crystal & space group & case & functional & remark & result & measured \\
\hline
AlBaSi & P-6m2, No. 187 & - & r2SCAN & without LO-TO splitting & highest phonon wavenumber at q = 0 (without LO–TO splitting) 417 cm^-1 & - \\
AuCuIn2 & P-3m1, No. 164 & - & PBEsol & - & formation energy -0.1 eV atom⁻¹ & - \\
ordered Mg0.5Zn0.5O & R3m, No. 160 & +2.4% biaxial strain in the (0001) plane, other dimensions held & r2SCAN & - & mean NN distance 1.993 Å; minimum distance from Zn to its nearest neighbors 1.989 Å; maximum distance from Zn to its first-shell neighbors 2.016 Å & - \\
InSe (indium monoselenide) & I4/mcm, No. 140 & - & PET-OMat-S (machine-learned potential) & - & formation energy -0.5 eV atom⁻¹ & InSe (phase not stated): formation enthalpy = -118 kJ/mol (powder, 298.15 K, uncertainty 13 kJ/mol, auxiliary data not documented, oxygen combustion calorimetry) \\
Ba3HfO9Ti2 & Pmm2, No. 25 & +1.6% biaxial strain in the (001) plane & r2SCAN & - & maximum distance from Hf to its first-shell neighbors 2.141 Å; ε_zz (z normal to the (001) plane) -1.250 % & - \\
Co2NiPtSi4 & Pm, No. 6 & -1% biaxial strain in the (001) plane & MACE-MPA-0 (machine-learned potential) & - & energy relative to the unstrained structure 2.252 meV/atom; direction-averaged in-plane stress σ_ip (positive for tension) -2.870 GPa & - \\
ZnSiN2 (zinc silicon nitride) & R3m, No. 160 & - & SevenNet-0 (machine-learned potential) & - & bulk modulus K 177 GPa & - \\
C3Si2 & I-4m2, No. 119 & -2.4% uniaxial strain along [001] & CHGNet 0.3.0 (machine-learned potential) & - & energy relative to the unstrained structure 3.134 meV/atom; uniaxial stress (+ tensile, − compressive) -4.454 GPa & - \\
LaRhGe3 & I4mm & - & PBEsol & - & out-of-plane (c-axis) ρλ product 18.73 10⁻¹⁶ Ω m² & - \\
CNZr3 & R3c, No. 161 & - & PBE & - & average DOS within approximately ±0.2 eV of the Fermi level 0.737 states/eV per atom & - \\
B4GaP5 & Cm, No. 8 & +3.6% shear strain between [001] and [010] & PET-MAD-S 1.6 (machine-learned potential) & - & energy relative to the unstrained structure 5.812 meV/atom; shear stress component 3.995 GPa & - \\
Zr4WC5 & R-3m & +1% biaxial strain in the (0001) plane & r2SCAN & - & ε_zz (z normal to the (0001) plane) -0.573 % & - \\
Ga2InN3 & I-4m2, No. 119 & +2% uniaxial strain along [001], other dimensions held & GW (G₀W₀@PBE) & - & computed band gap E_g 1.3 eV & - \\
ClHgI & P-4m2, No. 115 & - & LDA & doubtful: it relaxed to a cell whose proportions differ from the given one's by over 8% & harmonic mean of the directional hole effective masses 0.448 mₑ & - \\
RuMoN2 & R-3m & at 2 GPa & r2SCAN & - & average DOS within approximately ±0.2 eV of the Fermi level 0.719 states/eV per atom; average Fermi velocity 4.457 10⁵ m/s & - \\
ZrSnS2Se2 & Cm & +2.4% biaxial strain in the (100) plane & r2SCAN+D3(BJ) & - & a-axis length 13.48 Å; unit cell dimension b 3.817 Å; cell length c 6.690 Å; mass density 4.705 g/cc; mean NN distance 2.618 Å; minimum distance from Se to its nearest neighbors 2.689 Å & - \\